First-principles data

We ran r²SCAN ΔSCF on r²SCAN+rVV10 geometries on a surface Hf atom (bonded to 6 O, and to N of the adsorbate; 1.4 Å below the adsorbate-free surface's top heavy atom) beside intact adsorbed Hf(NMe2)4 on non-crystalline HfO2 carrying 6.7 OH per nm² of surface (coverage 0.84 per nm²) (remark: its lab check passed, but had no case like this; one small patch, and a learned potential made the glass; at best metastable, as a reacted form is lower; a bond of the surface opens; less sure for a transition metal in a compound) and found that its XPS chemical shift of Hf 4f7/2 from the substrate component is 0.56 eV, its initial-state Hf 4f7/2 chemical shift referenced to the substrate signal is 0.43 eV and its final-state contribution to the Hf 4f7/2 core-level shift relative to the substrate peak is 0.13 eV.
We ran PBEsol ΔSCF on r²SCAN+rVV10 geometries on a Hf atom (in Cl2HHfO; bonded to O and 2 Cl, and to 2 O of the surface) of the adsorbed product of the step O-HfCl3* + H2O → O-HfCl2(OH)* + HCl (earlier: HfCl4 binds at O-H and loses Cl as HCl) on α-cristobalite SiO2(101) with 4.9 Q³ silanols/nm² (coverage 0.61 per nm²) (remark: not checked against measurements; the product may have lower forms; less sure for a transition metal in a compound) and found that its Hf 4f7/2 chemical shift referenced to the hafnium atom bonded to 4 Cl in the free HfCl4 molecule is -0.97 eV.